[r2SCAN] interstitial H defect in the near-interface region of a SiO2/4H-SiC(11-20) stack, host a-SiO2, depth from interface 1: 2.2 Å, bonded neighbors: 1 O at q = +1, 1 O at q = -1 (remark: one site in one model; one charge is only metastable; includes a wider rearrangement of the stack; the defect moves or rebonds away from this site; the H stays a proton, with its electrons on the stack's own atoms; its depth differs with its charge; the same calculation in HSE06 missed its lab check): trap energy E_T − E_V for the +1/0 transition, with E_V of 4H-SiC = 3.32 eV
[r2SCAN] beta-Si3N4 in P63/m, vacancy of N next to interstitial H, on the N site with 3 Si neighbours at a mean 1.74 Å, net spin 1 μB at charge -1 and 0 μB at charge -2, in a metastable form at charge -1 (remark: one charge is never the lowest (negative U); such energies were too low in their lab check): vertical emission energy for radiative capture of an electron by the defect in charge state -1 = 1.19 eV, optical ionization energy (vertical) for electron detrapping from charge -2 = 3.17 eV, E_em for hole capture at q = -2 (vertical, if radiative) = 1.82 eV, vertical valence-band-to-defect transition energy, initial charge -1 = 3.80 eV
[PBEsol] tetragonal TiAl in P4/mmm, L1₀, compressive loading along [100], remaining stress components relaxed to zero: compressive Cauchy stress at a compressive strain of 0.8% = 0.82 GPa, compressive Cauchy stress at a compressive strain of 2% = 1.85 GPa, compressive Cauchy stress at a compressive strain of 4% = 3.56 GPa, compressive Cauchy stress at a compressive strain of 6% = 5.36 GPa, compressive Cauchy stress at a compressive strain of 8% = 7.21 GPa, compressive Cauchy stress at a compressive strain of 10% = 8.65 GPa
[HSE06] extra O atom at an interstitial site near the amorphous HfO2/amorphous In2O3 interface, 5.0 Å from interface 2 in a-In2O3, coordinated by 2 In and 1 O in the +2 charge state and by 3 In in the -2 charge state (remark: one site in one model; a metastable level; the glass itself may hold the carrier; the defect moves or rebonds away from this site; its depth differs with its charge; this method missed its lab check): E_t − E_v (+2/+1), a-In2O3 = 1.96 eV, E_CBM(a-In2O3) − ε(+2/+1) = 0.08 eV, E_t − E_v (+2/+1), a-HfO2 = 2.04 eV, E_CBM(a-HfO2) − ε(+2/+1) = 3.52 eV
[LDA] SnSSe on SnSe2 with the Se plane at the interface (Se-Sn-S upward), AbC BcA stacking, anion positions in capital letters, lowest plane first, strained to remove the lattice mismatch (remark: not checked against measurements): VBM energy with the top-side vacuum level set to zero = -6.296 eV, conduction band edge E_c relative to the vacuum level on the upper side = -5.950 eV
[r²SCAN+rVV10] non-crystalline SiOₓ of composition x = 1.5 (Si44O66 cell), one NH3 molecule, static geometry at the minimum-energy site of one simulation cell, centre 2.47 Å from the closest atom of the guest-free glass, closest contact N···Si = 2.18 Å (remark: the glass is a bond-switching model): maximum guest harmonic frequency in the frozen-host approximation = 3520 cm^-1, harmonic vibrational frequency of the guest's 2nd highest mode with the glass atoms frozen = 3510 cm^-1, 3rd highest harmonic frequency of the guest (host atoms fixed) = 3400 cm^-1, 4th highest harmonic frequency of the guest (host atoms fixed) = 1630 cm^-1, 5th highest harmonic frequency of the guest (host atoms fixed) = 1620 cm^-1, 6th highest harmonic frequency of the guest (host atoms fixed) = 1260 cm^-1
[LAK ΔSCF on r²SCAN geometries] amorphous In-Ga-Zn-O (In:Ga:Zn = 3:1:2), hydroxyl's O at interstitial H (charge +1) (remark: a learned potential made the glass; some sites aren't minima in HSE06; some sites include a lasting rearrangement of the glass): intersite spread in the chemical shift of the O 1s photoelectron binding energy (1σ, 29 sites) = 0.38 eV
[r²SCAN ΔSCF] amorphous In-Ga-Zn-O (In:Ga:Zn = 1:4:1), Ga atom (neighbours O at 1.84, 1.85, 1.90, 1.94 and 2.03 Å; nearest metal Zn at 2.98 Å; 2.53 Å from the defect) at interstitial H (charge +1; as a hydroxyl; nearest metals Zn at 2.4 Å, Ga at 2.5 Å, Ga at 2.5 Å, In at 2.7 Å and In at 2.8 Å) (remark: not checked against measurements; a learned potential made the glass; without the cell's charged background, about 0.2 eV higher per unit of positive charge): Ga 2p binding energy relative to the average for gallium in the defect-free film = -0.27 eV
[optB88-vdW on rev-vdW-DF2 geometries] uncoated beta-Mo2N(001), ordered monolayer of the thiol C8H18S (R-SH → RS* + ½ H2, R = octyl), 5.54 molecules per square nanometre, with 1 in the computational cell (remark: not checked against measurements; r2SCAN+rVV10's magnetism here may be an artefact; the uncoated surface has a lower, rebuilt form): reaction energy per molecule relative to the uncoated surface and gas-phase molecules (negative = favorable) = -2.82 eV
[B3LYP-D4/C-PCM with no outer waters] aqueous [Sc(SO4)(OH)(H2O)5], pentagonal bipyramidal, singlet, ligand bound by 1 sulfuryl O; ligand, in any protonation state: sulfate: internuclear distance between the most positively charged H and the O bonded to it = 0.971 angstrom, zero-point vibrational energy (ZPVE) = 401.3 kJ/mol, CN_Sc = 7
[r²SCAN on HSE06 geometries] monoclinic ZrO2, Pb substituting for Zr (PbZr), q = -1, S = 1/2, approximately C1 symmetry (remark: this charge is never the stable one): total spin population on the O atoms = 0.63 electrons, total spin population on the Pb atoms = 0.31 electrons, total spin population on the Zr atoms = 0.06 electrons
[PBEsol on HSE06 geometries] ferroelectric orthorhombic HfO2, vacancy–Sr defect pair (VO–SrHf), charge +1, spin 1/2, on the O site with 3 Hf at a mean 2.10 Å, about C1 symmetry, nucleus: Sr with 7 O at 2.30 to 2.72 Å, part of the defect, 2.67 Å from the atom with the most spin (remark: this charge is never the stable one; the electron may be partly the host's own): nuclear quadrupole coupling constant of ⁸⁷Sr = -117 MHz, Voronoi atomic spin population ρ = 0.008 electrons